{"compound": "tetragonal ordered GaP₀.₆Sb₀.₄", "space_group": "I4̄m2, tetragonal", "method": "r2SCAN", "density [g/cm³]": 4.854, "mean distance to the nearest neighbour [Å]": 2.462, "lattice constant a [Å]": 4.051, "lattice constant c [Å]": 28.56, "mean distance from the Ga site to its 4 nearest neighbours [Å]": 2.481}
{"compound": "rhombohedral NaAsCO", "space_group": "R3̄, rhombohedral", "method": "r2SCAN", "density [g/cm³]": 2.861, "mean distance to the nearest neighbour [Å]": 1.858, "lattice constant a [Å]": 15.07, "lattice constant c [Å]": 6.685, "mean distance from the As site to its 2 nearest neighbours [Å]": 1.735}
{"compound": "NbWSbP", "space_group": "Imm2", "method": "r2SCAN", "density [g/cm³]": 9.974, "mean distance to the nearest neighbour [Å]": 2.551, "lattice constant a [Å]": 3.431, "lattice constant b [Å]": 3.460, "lattice constant c [Å]": 12.05, "mean distance from the Sb site to its 6 nearest neighbours [Å]": 2.760}
{"compound": "orthorhombic Pd₅In", "space_group": "Cmmm, orthorhombic", "method": "r2SCAN", "density [g/cm³]": 11.49, "mean distance to the nearest neighbour [Å]": 2.774, "lattice constant a [Å]": 3.949, "lattice constant b [Å]": 11.77, "lattice constant c [Å]": 4.025, "mean distance from the In site to its 12 nearest neighbours [Å]": 2.810}
{"compound": "Au5Se", "space_group": "P-62m", "method": "r2SCAN", "density [g/cm³]": 16.22, "mean distance to the nearest neighbour [Å]": 2.918, "lattice constant a [Å]": 5.112, "lattice constant c [Å]": 4.810, "mean distance from the Au site to its 12 nearest neighbours [Å]": 2.947}
{"compound": "rhombohedral Au", "space_group": "R3̄m, rhombohedral", "method": "PBEsol", "density [g/cm³]": 19.22, "mean distance to the nearest neighbour [Å]": 2.877, "lattice constant a [Å]": 2.877, "lattice constant c [Å]": 21.36, "mean distance from the Au site to its 12 nearest neighbours [Å]": 2.887, "measured": "Au (Fm-3m): density 19.3 g/cm³ (pure)"}
{"compound": "orthorhombic Co₃NiCu₂Sn₂", "space_group": "Fmmm, orthorhombic", "method": "PBEsol", "density [g/cm³]": 9.842, "mean distance to the nearest neighbour [Å]": 2.584, "lattice constant a [Å]": 7.060, "lattice constant b [Å]": 7.547, "lattice constant c [Å]": 7.600, "mean distance from Ni to its 12 nearest neighbours [Å]": 2.618}
{"compound": "orthorhombic ordered ZrSi₀.₇₅Ge₀.₂₅Te₀.₅Se₀.₅", "space_group": "Fmm2, orthorhombic", "method": "r2SCAN", "density [g/cm³]": 6.103, "mean distance to the nearest neighbour [Å]": 2.739, "lattice constant a [Å]": 7.295, "lattice constant b [Å]": 7.297, "lattice constant c [Å]": 19.11, "mean distance from Si to its 8 nearest neighbours [Å]": 2.699}
{"compound": "antiperovskite Y₃AlC", "method": "PBEsol", "density [g/cm³]": 4.485, "mean distance to the nearest neighbour [Å]": 2.619, "lattice constant a [Å]": 4.837, "mean distance from the Al site to its 12 nearest neighbours [Å]": 3.420, "measured": "a = 4.878 Å (cubic antiperovskite)"}
{"compound": "tetragonal ordered In₀.₂Al₀.₈Sb", "space_group": "I4̄, tetragonal", "method": "r2SCAN", "density [g/cm³]": 4.519, "mean distance to the nearest neighbour [Å]": 2.692, "lattice constant a [Å]": 9.884, "lattice constant c [Å]": 6.256, "mean distance from the Sb site to its 4 nearest neighbours [Å]": 2.709}
{"compound": "orthorhombic LuSc₂InN₄", "space_group": "Pmmm, orthorhombic", "method": "r2SCAN", "density [g/cm³]": 7.405, "mean distance to the nearest neighbour [Å]": 2.293, "lattice constant a [Å]": 3.264, "lattice constant b [Å]": 4.628, "lattice constant c [Å]": 6.470, "mean distance from the Lu site to its 6 nearest neighbours [Å]": 2.299}
{"compound": "tetragonal ordered HgSe₀.₂₅Te₀.₇₅", "space_group": "P4̄m2, tetragonal", "method": "r2SCAN", "density [g/cm³]": 7.724, "mean distance to the nearest neighbour [Å]": 2.791, "lattice constant a [Å]": 4.591, "mean distance from the Hg site to its 4 nearest neighbours [Å]": 2.806}
{"compound": "alpha-LaS₂", "space_group": "P2₁/c, monoclinic", "method": "r2SCAN", "density [g/cm³]": 4.809, "mean distance to the nearest neighbour [Å]": 2.637, "lattice constant a [Å]": 8.215, "lattice constant b [Å]": 4.150, "lattice constant c [Å]": 8.226, "β of the conventional cell [°]": 90.08, "measured": "LaS2 (cubic): density 4.9 g/cm³ (theoretical density)"}
{"compound": "cubic CdBi₃N", "space_group": "Pm3̄m, cubic", "method": "PBEsol", "density [g/cm³]": 10.47, "mean distance to the nearest neighbour [Å]": 2.667, "lattice constant a [Å]": 4.925, "mean distance from the Bi site to its 2 nearest neighbours [Å]": 2.463}
{"compound": "orthorhombic TeSeO₆", "space_group": "Pnn2, orthorhombic", "method": "r2SCAN", "density [g/cm³]": 5.394, "mean distance to the nearest neighbour [Å]": 1.820, "lattice constant a [Å]": 4.685, "lattice constant b [Å]": 4.926, "lattice constant c [Å]": 8.071, "mean distance from Te to its 6 nearest neighbours [Å]": 1.946}
{"compound": "hexagonal TaMoRu₃Ag₃", "space_group": "P6̄m2, hexagonal", "method": "r2SCAN", "density [g/cm³]": 12.26, "mean distance to the nearest neighbour [Å]": 2.765, "lattice constant a [Å]": 5.597, "lattice constant c [Å]": 4.512, "mean distance from the Ag site to its 12 nearest neighbours [Å]": 2.788}
{"compound": "hexagonal WZrMo₂S₈", "space_group": "P6̄m2, hexagonal", "method": "r2SCAN+D3(BJ)", "density [g/cm³]": 5.292, "mean distance to the nearest neighbour [Å]": 2.443, "lattice constant a [Å]": 3.261, "lattice constant c [Å]": 24.66, "mean distance from the Zr site to its 6 nearest neighbours [Å]": 2.503}
{"compound": "Nb5Pb", "space_group": "Cmmm", "method": "r2SCAN", "density [g/cm³]": 9.851, "mean distance to the nearest neighbour [Å]": 2.845, "lattice constant a [Å]": 4.678, "lattice constant b [Å]": 13.83, "lattice constant c [Å]": 3.500, "mean distance from the Pb site to its 14 nearest neighbours [Å]": 3.122}
{"compound": "monoclinic LiS₂", "space_group": "P2₁/c, monoclinic", "method": "HSE06", "density [g/cm³]": 1.927, "mean distance to the nearest neighbour [Å]": 2.136, "lattice constant a [Å]": 5.927, "lattice constant b [Å]": 6.131, "lattice constant c [Å]": 8.748, "β of the conventional cell [°]": 129.6}
{"compound": "CsMg4Sb3", "space_group": "P4/mmm", "method": "r2SCAN", "density [g/cm³]": 3.820, "mean distance to the nearest neighbour [Å]": 3.003, "lattice constant a [Å]": 4.739, "lattice constant c [Å]": 11.53, "mean distance from the Sb site to its first shell of neighbours [Å]": 2.903}
{"compound": "tetragonal AgScSe₂", "space_group": "I4̄2d, tetragonal", "method": "r2SCAN", "density [g/cm³]": 4.666, "mean distance to the nearest neighbour [Å]": 2.595, "lattice constant a [Å]": 6.047, "lattice constant c [Å]": 12.10, "mean distance from the Sc site to its 4 nearest neighbours [Å]": 2.570, "measured": "AgScSe2 (orthorhombic, AgErSe2 type, P212121): density 5.33 g/cm³ (X-ray density)"}
{"compound": "orthorhombic ordered SnS₀.₆Se₀.₄", "space_group": "Immm, orthorhombic", "method": "PBEsol", "density [g/cm³]": 5.690, "mean distance to the nearest neighbour [Å]": 2.882, "lattice constant a [Å]": 4.119, "lattice constant b [Å]": 5.837, "lattice constant c [Å]": 20.58, "mean distance from the Sn site to its 6 nearest neighbours [Å]": 2.914}
{"compound": "monoclinic ordered Ba₀.₅Ca₀.₅InAs₀.₅P₀.₅", "space_group": "C2/m, monoclinic", "method": "r2SCAN", "density [g/cm³]": 4.948, "mean distance to the nearest neighbour [Å]": 2.839, "lattice constant a [Å]": 22.98, "lattice constant b [Å]": 4.257, "lattice constant c [Å]": 7.416, "β of the conventional cell [°]": 108.4}
{"compound": "monoclinic K₂GaYO₄", "space_group": "P2/m, monoclinic", "method": "HSE06", "density [g/cm³]": 4.427, "mean distance to the nearest neighbour [Å]": 2.260, "lattice constant a [Å]": 5.590, "lattice constant b [Å]": 3.291, "lattice constant c [Å]": 6.423, "β of the conventional cell [°]": 107.2}
{"compound": "monoclinic Ba₃Pt₃Al₂ZnIn₃", "space_group": "Cm, monoclinic", "method": "r2SCAN", "density [g/cm³]": 7.551, "mean distance to the nearest neighbour [Å]": 2.863, "lattice constant a [Å]": 7.824, "lattice constant b [Å]": 13.56, "lattice constant c [Å]": 6.595, "β of the conventional cell [°]": 113.3}
{"compound": "Sr2LaNbO6", "space_group": "I4/m", "method": "r2SCAN", "density [g/cm³]": 5.494, "mean distance to the nearest neighbour [Å]": 2.155, "lattice constant a [Å]": 5.926, "lattice constant c [Å]": 8.658, "shortest distance from Nb to another atom [Å]": 1.996}
{"compound": "tetragonal HfAu", "space_group": "P4/mmm, tetragonal", "method": "r2SCAN", "density [g/cm³]": 16.32, "mean distance to the nearest neighbour [Å]": 2.954, "lattice constant a [Å]": 3.116, "lattice constant c [Å]": 3.936, "mean distance from the Hf site to its 12 nearest neighbours [Å]": 3.008}
{"compound": "monoclinic ordered In₁.₅Al₀.₅NSb", "space_group": "Pm, monoclinic", "method": "r2SCAN", "density [g/cm³]": 6.522, "mean distance to the nearest neighbour [Å]": 2.259, "lattice constant a [Å]": 5.396, "lattice constant b [Å]": 3.313, "lattice constant c [Å]": 9.163, "β of the conventional cell [°]": 91.84}
{"compound": "Hf2CrMn2Fe", "space_group": "C2/m", "method": "r2SCAN", "remark": "doubtful", "density [g/cm³]": 10.46, "mean distance to the nearest neighbour [Å]": 2.630, "lattice constant a [Å]": 8.559, "lattice constant b [Å]": 5.172, "lattice constant c [Å]": 4.970, "β of the conventional cell [°]": 124.0}
{"compound": "monoclinic Sr₂Ga₂O₅", "space_group": "C2/m, monoclinic", "method": "r2SCAN", "density [g/cm³]": 5.395, "mean distance to the nearest neighbour [Å]": 1.999, "lattice constant a [Å]": 10.71, "lattice constant b [Å]": 4.005, "lattice constant c [Å]": 5.930, "β of the conventional cell [°]": 107.2}
{"compound": "Sn3Mg3Se5Te", "space_group": "P3m1", "method": "r2SCAN", "density [g/cm³]": 4.031, "mean distance to the nearest neighbour [Å]": 2.699, "lattice constant a [Å]": 4.311, "lattice constant c [Å]": 24.36, "mean distance from the Sn site to its 4 nearest neighbours [Å]": 2.958}
{"compound": "orthorhombic KMg₃ZnPAs₂", "space_group": "Pmm2, orthorhombic", "method": "r2SCAN", "density [g/cm³]": 3.133, "mean distance to the nearest neighbour [Å]": 2.706, "lattice constant a [Å]": 4.242, "lattice constant b [Å]": 4.387, "lattice constant c [Å]": 10.20, "mean distance from the K site to its 20 nearest neighbours [Å]": 3.984}